crystal & space group & theory & result \\
\hline
NiFeY$_{2}$ & #38 & r2SCAN & mean atoms-in-molecules (AIM) basin volume for Y 18.0 Å³; mean atoms-in-molecules (AIM) basin volume for Fe 24.7 Å³; mean atoms-in-molecules (AIM) basin volume for Ni 24.7 Å³ \\
NiFeV$_{6}$ & #200 & r2SCAN & mean atoms-in-molecules (AIM) basin volume for V 11.3 Å³; mean atoms-in-molecules (AIM) basin volume for Fe 16.1 Å³; mean atoms-in-molecules (AIM) basin volume for Ni 15.9 Å³ \\